Compound	Symmetry	Theory	Bulk modulus K [GPa]
monoclinic ZnGe2O5	C2/c	rigid-ion Morse (force field)	170
tetragonal Sc2FeRuCo4C2	I4/mmm	r2SCAN	200
monoclinic Sr4Zn2As2BiSb	Cm	PET-OMat-S+D3(BJ) (machine-learned potential)	37
tetragonal VSiTe	P4/nmm	rVV10	58
Al5Ga3P4As4	Cm	PET-OMAD-S (machine-learned potential)	66
rhombohedral Au2Sn3	R-3c	PET-OMat-S (machine-learned potential)	59
orthorhombic ZrSc7Si	Fmm2	MACE-MPA-0 (machine-learned potential)	65
cubic Ba2TiSnO6	Fm-3m	AM05	160
rhombohedral InGa6P7	R3	PBEsol	82
rhombohedral Pd3Ge4	R-3m	MACE-MPA-0 (machine-learned potential)	101
trigonal Hf6ZrNbN8	P3m1	PET-OMAD-S (machine-learned potential)	251
Y4Si3GeO14	P21	HSE06	153